PtIn7GeO8 (F-43m)
functional: r2SCAN
modulus of elasticity in shear: 53.2 GPa
Young modulus: 140 GPa
negative ratio of transverse to axial strain: 0.31
mass density: 7.47 g/cm3
K: 125 GPa
universal elastic anisotropy index: 0.38

Sc2MgCBi (P4/mmm, No. 123)
functional: r2SCAN
modulus of elasticity in shear: 69.7 GPa
Young modulus: 167 GPa
negative ratio of transverse to axial strain: 0.20
mass density: 5.99 g/cm3
K: 92.6 GPa
universal elastic anisotropy index: 0.03

potassium magnesium cobalt hydride KMgCoH6 (P312, No. 149)
functional: r2SCAN
modulus of elasticity in shear: 17.6 GPa
Young modulus: 45.1 GPa
negative ratio of transverse to axial strain: 0.28
mass density: 2.05 g/cm3
K: 32.4 GPa
universal elastic anisotropy index: 1.5

La-Ag-In compound La5Ag2In (I4/mcm, No. 140)
functional: r2SCAN
modulus of elasticity in shear: 14.0 GPa
Young modulus: 37.7 GPa
negative ratio of transverse to axial strain: 0.35
mass density: 6.77 g/cm3
K: 40.8 GPa
universal elastic anisotropy index: 0.45

bismuth tantalum fluoride BiTaF8 (P21/m, No. 11)
functional: r2SCAN+rVV10
modulus of elasticity in shear: 15.1 GPa
Young modulus: 39.2 GPa
negative ratio of transverse to axial strain: 0.30
mass density: 6.18 g/cm3
K: 31.2 GPa
universal elastic anisotropy index: 0.68

Ce2Co3Si5 (Ibam)
functional: r2SCAN
modulus of elasticity in shear: 91.4 GPa
Young modulus: 227 GPa
negative ratio of transverse to axial strain: 0.24
mass density: 6.55 g/cm3
K: 144 GPa
universal elastic anisotropy index: 0.26

C16H14K2N6O5 (C2, No. 5)
functional: r2SCAN+rVV10
modulus of elasticity in shear: 5.3 GPa
Young modulus: 14.2 GPa
negative ratio of transverse to axial strain: 0.35
mass density: 1.68 g/cm3
K: 15.1 GPa
universal elastic anisotropy index: 3.0

Ta6CoRu5 (C2/m)
functional: r2SCAN
modulus of elasticity in shear: 87.5 GPa
Young modulus: 236 GPa
negative ratio of transverse to axial strain: 0.35
mass density: 14.7 g/cm3
K: 257 GPa
universal elastic anisotropy index: 0.17

C26H28CoN4O12 (P-1)
functional: r2SCAN+rVV10
modulus of elasticity in shear: 8.0 GPa
Young modulus: 21.1 GPa
negative ratio of transverse to axial strain: 0.32
mass density: 1.59 g/cm3
K: 15.1 GPa
universal elastic anisotropy index: 13

W-Rh-Ir compound W2RhIr5 (Amm2, No. 38)
functional: r2SCAN
modulus of elasticity in shear: 199 GPa
Young modulus: 507 GPa
negative ratio of transverse to axial strain: 0.27
mass density: 20.7 g/cm3
K: 370 GPa
universal elastic anisotropy index: 0.08

K4V2O19S4 (P-1, No. 2)
functional: r2SCAN
modulus of elasticity in shear: 10.3 GPa
Young modulus: 26.7 GPa
negative ratio of transverse to axial strain: 0.30
mass density: 2.60 g/cm3
K: 22.5 GPa
universal elastic anisotropy index: 0.44

Ag2Au3Zn4 (C2/m)
functional: r2SCAN
modulus of elasticity in shear: 23.5 GPa
Young modulus: 66.3 GPa
negative ratio of transverse to axial strain: 0.41
mass density: 12.5 g/cm3
K: 121 GPa
universal elastic anisotropy index: 11

C15H22O (P21, No. 4)
functional: r2SCAN+rVV10
modulus of elasticity in shear: 4.7 GPa
Young modulus: 12.4 GPa
negative ratio of transverse to axial strain: 0.33
mass density: 1.20 g/cm3
K: 11.7 GPa
universal elastic anisotropy index: 0.62

barium cobalt fluoride Ba4Co6F19 (C2, No. 5)
functional: r2SCAN+U
modulus of elasticity in shear: 28.7 GPa
Young modulus: 75.1 GPa
negative ratio of transverse to axial strain: 0.31
mass density: 5.00 g/cm3
K: 65.2 GPa
universal elastic anisotropy index: 0.06

Am2O2I (C2/m, No. 12)
functional: r2SCAN
modulus of elasticity in shear: 22.9 GPa
Young modulus: 59.8 GPa
negative ratio of transverse to axial strain: 0.30
mass density: 9.50 g/cm3
K: 48.6 GPa
universal elastic anisotropy index: 0.48

Hf-Ir-Zn compound Hf4Ir3Zn (I4/mmm, No. 139)
functional: r2SCAN
modulus of elasticity in shear: 52.3 GPa
Young modulus: 142 GPa
negative ratio of transverse to axial strain: 0.36
mass density: 15.8 g/cm3
K: 163 GPa
universal elastic anisotropy index: 0.26